First-principles data

At the r²SCAN with semicore states level, an O atom (bonded to 1 In, 1 Ga and 2 Zn at 1.90 to 2.23 Å) in a-InGaZnO (In:Ga:Zn = 2:1:3) (defect-free, melt-quenched sample 2) (remark: such values missed their lab check; a learned potential made the glass) shows a C_Q(¹⁷O) of 4.03 MHz.
At the LAK on r²SCAN geometries level, an O atom (bonded to 1 In and 2 Zn; 3.61 Å from the defect) at an O vacancy (charge +2; the missing O was bonded to 1 Ga and 3 Zn; nearest metals Zn at 1.8 Å, Ga at 2.0 Å, Zn at 2.8 Å, Zn at 2.8 Å and In at 3.5 Å) in a-InGaZnO4 (low density, 5.24 g/cc) (remark: such values missed their lab check; a learned potential made the glass; includes a lasting rearrangement of the glass) shows a C_Q(¹⁷O) of 3.14 MHz.
At the LAK on r²SCAN geometries level, an O atom (bonded to 1 In and 2 Ga at 1.83 to 2.16 Å) in a-InGaZnO (In:Ga:Zn = 2:2:1) (defect-free, melt-quenched sample 8) (remark: such values missed their lab check; a learned potential made the glass) shows a C_Q(¹⁷O) of 4.91 MHz.
According to HSE06 on r²SCAN geometries, an O atom (bonded to 3 Ga; 2.45 Å from the defect) at interstitial H (charge -1; as H on metal; nearest metals Ga at 1.6 Å, Ga at 1.7 Å, Ga at 2.5 Å, Ga at 2.6 Å and Ga at 3.2 Å) in amorphous Ga2O3 (remark: such values missed their lab check; a learned potential made the glass; usually not the lowest form at this charge) has a C_Q(¹⁷O) of 5.74 MHz.